Simulation summary

| compound | symmetry | case | method | distance from F to its nearest atom (at the core, charge -1) [Å] | Löwdin charge of F (at the core, charge -1) [e] | distance of its best site from the core's centre (charge -1) [Å] | excess Voronoi volume of its best site in the clean core (charge -1) [%] |
|---|---|---|---|---|---|---|---|
| SiC | F-43m | interstitial F at the C core of the 30° Shockley partial, Burgers vector 1/6⟨112⟩, line along ⟨110⟩, glide plane (111), core structure: glide set, with its core atoms paired along the line, one defect per 12.3 Å of line | DFT (r2SCAN) | 1.92 | -0.50 | 0.2 | 3.7 |